Calculated properties

Q: What does r2SCAN+rVV10 give for monoclinic ordered Co3Al2.5Ga1.5 [Pm, monoclinic] (42% unlike-species pairs, Pm ordering) (remark: doubtful: it includes the strain energy of another functional's geometry)?
A: The relative energy vs. the Pm ordering with 75% heteroatomic pairs is 3.470 meV per atom.

Q: What does optPBE-vdW give for triclinic CoGe2Hf2NiSi2 [P1, triclinic] (50% unlike-species pairs, P1 ordering) (remark: doubtful: it includes the strain energy of another functional's geometry)?
A: The relative energy vs. the Pm ordering with 75% heteroatomic pairs is 2.119 meV per atom.